r2SCAN+rVV10 predicts that AlEt3 adsorbed on chlorinated monoclinic HfO2(-111), with 2.3 terminal Cl and 6.9 bridging Cl per nm² (molecular adsorption, coverage 0.76 nm⁻²) has a minimum Al-Cl distance between adsorbate Al and surface Cl of 2.59 Å and a largest change in Al-C bond length on adsorption of 0.023 Å.